When AgBa2N in Cmcm, No. 63 is calculated with r2SCAN+rVV10, the permittivity at 633 nm (ε1) is 6.4 and the permittivity at 633 nm (ε2) is 16.
We ran r2SCAN on Ni4Ca2Ge3Si in P-4m2, No. 115 and found that its permittivity at 633 nm (ε1) is -7.7 and its permittivity at 633 nm (ε2) is 11.
When AlCrRh2 in Fm-3m, No. 225 is calculated with r2SCAN, the permittivity at 633 nm (ε1) is -1.5 and the permittivity at 633 nm (ε2) is 30.
When Al5Rh2Ba in Immm, No. 71 is calculated with r2SCAN, the permittivity at 633 nm (ε1) is -6.5 and the permittivity at 633 nm (ε2) is 11.
We ran r2SCAN on Ga2AuCu in Imm2, No. 44 and found that its permittivity at 633 nm (ε1) is -9.0 and its permittivity at 633 nm (ε2) is 34.
When Sr2LaMg2In2 in R-3m is calculated with r2SCAN, the permittivity at 633 nm (ε1) is -1.2 and the permittivity at 633 nm (ε2) is 17.
We ran r2SCAN on Y8PtGa2 in C2/m and found that its permittivity at 633 nm (ε1) is -2.7 and its permittivity at 633 nm (ε2) is 19.
We ran r2SCAN on RuSrGe3 in I4mm, No. 107 and found that its permittivity at 633 nm (ε1) is -7.4 and its permittivity at 633 nm (ε2) is 17.
When ZnCuMg2 in P4/mmm, No. 123 is calculated with r2SCAN, the permittivity at 633 nm (ε1) is -33 and the permittivity at 633 nm (ε2) is 15.
We ran r2SCAN on Ga5Ag in Cmmm, No. 65 and found that its permittivity at 633 nm (ε1) is -49 and its permittivity at 633 nm (ε2) is 23.
When WO2 in P4_2/mnm, No. 136 is calculated with r2SCAN+U, the permittivity at 633 nm (ε1) is 4.1 and the permittivity at 633 nm (ε2) is 3.8.
When AuPd2Ca5 in I4/mcm, No. 140 is calculated with r2SCAN, the permittivity at 633 nm (ε1) is -8.8 and the permittivity at 633 nm (ε2) is 12.